Computed values

Crystal, Symmetry, Theory, Zn 3d electron count per atom (filled states), Occupied Zn 3d band center relative to the valence band maximum [eV], Se 4p electron count per atom (filled states), Occupied Se 4p band center relative to the valence band maximum [eV], O 2p electron count per atom (filled states), Occupied O 2p band center relative to the valence band maximum [eV]
SrZn(SeO3)2, P21/c, r2SCAN meta-GGA, 9.9, -4.10, 2.1, -4.51, 5.0, -2.39